AgAl [P-6m2] | DFT-r2SCAN | ratio of absorption cross-section to particle volume for a small sphere suspended in water at wavelengths of 400 to 700 nm 8.1 μm²/μm³ | ratio of absorption cross-section to particle volume for a small sphere suspended in water at wavelengths of 700 to 1350 nm 3.2 μm²/μm³
Fe₄InTi₅ [P4/mmm, tetragonal] | DFT-r2SCAN | formation energy -0.21 eV per atom
CeF₈Pb₂ [C2/m, monoclinic] | r2SCAN+rVV10 | mean Pb Bader volume 19.1 Å3 | mean Ce Bader volume 14.8 Å3 | mean F Bader volume 12.9 Å3
Au₄Ba₈Sr [C2/m, monoclinic] | DFT-r2SCAN | distance between the nearest barium and gold atoms 3.26 Å | distance between the nearest barium and strontium atoms 4.72 Å